{"formula": "Cs2PbCl6", "sg": "Fm-3m", "case": "gap: G0W0", "xc": "the Bethe-Salpeter equation (on r²SCAN's bands)", "lowest singlet exciton binding energy from the Bethe–Salpeter equation [eV]": 1.014, "energy of the first bright exciton relative to the lowest singlet exciton [meV]": 416, "offset above S_1 of the lowest singlet exciton that is not optically dark [meV]": 416, "total oscillator strength per unit volume of the lowest-energy bright exciton [per nm³]": 0.62, "lowest bright exciton oscillator strength for optimally polarised light [per nm³]": 0.6, "exciton singlet–triplet splitting [meV]": 203.1}
{"formula": "K2NiMnCl6", "sg": "P2_1/c", "xc": "r²SCAN+U", "largest site-resolved magnetic moment [μB]": 4.45, "volume magnetization μ_0M [T]": 0.00, "magnetic energy difference ΔE = E_other − E_FM (lowest-energy other order) [meV per magnetic atom]": -72}
{"formula": "Fe2NiP6", "sg": "Pnnm", "xc": "GGA-PBE", "bulk modulus K [GPa]": 164}
{"formula": "B2O3", "sg": "P2_1/m", "xc": "r²SCAN+rVV10", "bulk modulus K [GPa]": 38, "experiment": "B2O3 (amorphous): bulk modulus = 13 GPa (adiabatic)"}
{"formula": "Ti4Ta5C8F2", "sg": "P3m1", "xc": "r²SCAN+rVV10", "cell volume per atom [Å³ per atom]": 11.2}
{"formula": "AuScP2Se6", "sg": "P-31c", "xc": "r²SCAN+rVV10", "ρ [g/cm3]": 5.36, "signed distance to the hull of all other phases (positive above) [meV atom⁻¹]": 19, "E_coh per atom [eV per atom]": 3.67}
{"formula": "CrAt3", "sg": "P-31c", "xc": "r²SCAN+rVV10", "ρ [g/cm3]": 7.62, "signed distance to the hull of all other phases (positive above) [meV atom⁻¹]": -142}
{"formula": "ZrBr2Cl", "sg": "C2/m", "xc": "optB86b-vdW", "calculated min. direct gap [eV]": 0.40}
{"formula": "TiNbC2(110) slab", "sg": "P4/mmm", "xc": "r²SCAN", "electron work function [eV]": 3.83}
{"formula": "Ta3Re", "sg": "Fm-3m", "xc": "r²SCAN", "formation energy [eV per atom]": -0.25}
{"formula": "Na2YCuSe3", "sg": "P6_3/mmc", "xc": "HSE", "calculated VBM–CBM gap [eV]": 1.49}
{"formula": "BiO2", "sg": "P4_2/mnm", "xc": "r²SCAN", "net magnetic moment μ [μ_B/atom]": 0.00}
{"formula": "half-Heusler LiMgBi", "xc": "HSEsol", "calculated VBM–CBM gap [eV]": 1.13, "experiment": "band gap = 0.4 eV (antifluorite type)"}
{"formula": "LiPt2Al", "sg": "I4/mmm", "xc": "r²SCAN", "net magnetic moment μ [μ_B/atom]": 0.00}
{"formula": "V5SiB2", "sg": "I4/mcm", "xc": "r²SCAN", "formation energy [eV per atom]": -0.76}
{"formula": "K2NaScSb2", "sg": "Ibam", "xc": "HSE", "calculated min. direct gap [eV]": 1.68}